TiWP4 [Cm]
functional: Meep, on r2SCAN
wire-grid polarizer extinction ratio at 365 nm: 48.6 dB
wire grid polarizer transmission (365 nm): 58 %

TaAsSe [Immm, #71]
functional: Meep, on r2SCAN+rVV10
wire-grid polarizer extinction ratio at 365 nm: 42.3 dB
wire grid polarizer transmission (365 nm): 62 %

half-Heusler HfNiSn [F-43m]
functional: Meep, on r2SCAN with the gap of HSE06
wire-grid polarizer extinction ratio at 365 nm: 51.9 dB
wire grid polarizer transmission (365 nm): 56 %

Sc5MgOs4 [P4/m, #83], gap: HSE06, wavelength: 365, period: 100, width: 30, height: 150
functional: Meep, on PBEsol
wire-grid polarizer extinction ratio at 365 nm: 41.0 dB
wire grid polarizer transmission (365 nm): 63 %

CaPb4Se5 [I4/m], gap: HSE06, wavelength: 365, period: 100, width: 30, height: 150
functional: an index that was given by hand
remark: a lower bound, with an index that was given by hand
wire-grid polarizer extinction ratio at 365 nm: 67.6 dB

Ti3TaRe4 [Im-3m, #229]
functional: Meep, on r2SCAN
wire-grid polarizer extinction ratio at 365 nm: 56.1 dB
wire grid polarizer transmission (365 nm): 57 %

AgCuO2 [C2/m], gap: HSE06, wavelength: 365, period: 100, width: 30, height: 150
functional: Meep, on r2SCAN with the gap of HSE06
wire-grid polarizer extinction ratio at 365 nm: 18.2 dB
wire grid polarizer transmission (365 nm): 69 %

Ca4Tm2Pb2CO [P4/mmm, #123], gap: HSE06, wavelength: 365, period: 100, width: 30, height: 150
functional: Meep, on r2SCAN
wire-grid polarizer extinction ratio at 365 nm: 32.3 dB
wire grid polarizer transmission (365 nm): 64 %

half-Heusler LiInSi
functional: Meep, on r2SCAN+rVV10 with the gap of HSE06
wire-grid polarizer extinction ratio at 365 nm: 51.6 dB
wire grid polarizer transmission (365 nm): 54 %

Sc6Sn2O [P-3m1, #164]
functional: Meep, on r2SCAN
wire-grid polarizer extinction ratio at 365 nm: 23.9 dB
wire grid polarizer transmission (365 nm): 66 %

Bi3IrO7 [Cmcm]
functional: Meep, on r2SCAN
wire-grid polarizer extinction ratio at 365 nm: 9.7 dB
wire grid polarizer transmission (365 nm): 77 %

Li4CuAgSb2 [I-42d, #122]
functional: Meep, on r2SCAN+rVV10 with the gap of HSE06
wire-grid polarizer extinction ratio at 365 nm: 55.1 dB
wire grid polarizer transmission (365 nm): 58 %

AgTaTe2 [P63mc, #186]
functional: Meep, on r2SCAN+rVV10
wire-grid polarizer extinction ratio at 365 nm: 24.4 dB
wire grid polarizer transmission (365 nm): 67 %

TiWP2 [P-6m2, #187]
functional: Meep, on r2SCAN
wire-grid polarizer extinction ratio at 365 nm: 30.3 dB
wire grid polarizer transmission (365 nm): 65 %

In3SeS3 [I-43m]
functional: Meep, on r2SCAN
wire-grid polarizer extinction ratio at 365 nm: 22.1 dB
wire grid polarizer transmission (365 nm): 69 %

Ba6Pb10Zr5O16Se4S6 [I4/mmm, #139]
functional: Meep, on r2SCAN with the gap of HSE06
wire-grid polarizer extinction ratio at 365 nm: 39.9 dB
wire grid polarizer transmission (365 nm): 63 %

NaLa3Al6Th4Si6O10 [R3m, #160]
functional: Meep, on r2SCAN
wire-grid polarizer extinction ratio at 365 nm: 32.3 dB
wire grid polarizer transmission (365 nm): 64 %

NaPb2LaSnSe5 [Cm, #8], gap: HSE06, wavelength: 365, period: 100, width: 30, height: 150
functional: Meep, on r2SCAN with the gap of HSE06
wire-grid polarizer extinction ratio at 365 nm: 48.9 dB
wire grid polarizer transmission (365 nm): 60 %

CaCu2O4 [I41/a], gap: own, wavelength: 365, period: 100, width: 30, height: 150
functional: Meep, on r2SCAN
wire-grid polarizer extinction ratio at 365 nm: 20.5 dB
wire grid polarizer transmission (365 nm): 64 %

half-Heusler HfPdSn, gap: own, wavelength: 365, period: 100, width: 30, height: 150
functional: Meep, on r2SCAN
wire-grid polarizer extinction ratio at 365 nm: 41.4 dB
wire grid polarizer transmission (365 nm): 63 %

Ta3W4GeSi13 [I4mm, #107]
functional: Meep, on r2SCAN+rVV10
wire-grid polarizer extinction ratio at 365 nm: 63.3 dB

Sc2Ni2GeTe [I-42d, #122]
functional: Meep, on r2SCAN with the gap of HSE06
wire-grid polarizer extinction ratio at 365 nm: 37.9 dB
wire grid polarizer transmission (365 nm): 63 %

OsGaAl [Fdd2, #43]
functional: Meep, on r2SCAN with the gap of HSE06
wire-grid polarizer extinction ratio at 365 nm: 33.3 dB
wire grid polarizer transmission (365 nm): 61 %

Ge2SbAs3 [Pbam, #55]
functional: Meep, on r2SCAN+rVV10 with the gap of HSE06
wire-grid polarizer extinction ratio at 365 nm: 60.5 dB
wire grid polarizer transmission (365 nm): 58 %

BaSbAs [Pm, #6]
functional: Meep, on r2SCAN
wire-grid polarizer extinction ratio at 365 nm: 32.1 dB
wire grid polarizer transmission (365 nm): 64 %

Pt13Ag3 [P-6m2, #187]
functional: Meep, on r2SCAN
wire-grid polarizer extinction ratio at 365 nm: 24.9 dB
wire grid polarizer transmission (365 nm): 69 %

ZnIr2Te4 [Fd-3m], gap: G0W0, wavelength: 365, period: 100, width: 30, height: 150
functional: Meep, on r2SCAN+rVV10 with the gap of G₀W₀@r2SCAN
wire-grid polarizer extinction ratio at 365 nm: 30.9 dB
wire grid polarizer transmission (365 nm): 65 %

HfRhBi [Pnma, #62]
functional: Meep, on r2SCAN
wire-grid polarizer extinction ratio at 365 nm: 33.6 dB
wire grid polarizer transmission (365 nm): 65 %

Os3PtCu [P-3m1, #164]
functional: Meep, on r2SCAN
wire-grid polarizer extinction ratio at 365 nm: 40.1 dB
wire grid polarizer transmission (365 nm): 67 %

Sc3TiRh4AsTe3 [I222, #23]
functional: Meep, on r2SCAN with the gap of HSE06
wire-grid polarizer extinction ratio at 365 nm: 43.3 dB
wire grid polarizer transmission (365 nm): 62 %

TlSc2InTe3Se [R3m]
functional: Meep, on r2SCAN
wire-grid polarizer extinction ratio at 365 nm: 42.6 dB
wire grid polarizer transmission (365 nm): 61 %

CuPt3O4 [Cmmm, #65]
functional: Meep, on r2SCAN+U
wire-grid polarizer extinction ratio at 365 nm: 17.4 dB
wire grid polarizer transmission (365 nm): 71 %